amorphous InGaZnO₄ with a low mass density of 5.24 g cm⁻³, In atom (bonded to 6 O; 2.78 Å from the defect) at interstitial H (charge +1; as a hydroxyl; nearest metals Zn at 2.5 Å, Zn at 2.5 Å, In at 2.8 Å, In at 2.8 Å and Ga at 2.9 Å) / r2SCAN (remark: not checked against measurements; a learned potential made the glass; includes a lasting rearrangement of the glass; without the cell's charged background, about 0.2 eV higher per unit of positive charge; with the core hole its sign may differ) / initial-state In 1s binding-energy shift (relative to its element's mean in the defect-free film): -0.20 eV / initial-state In 1s binding-energy shift (relative to the same atom without the defect): 0.20 eV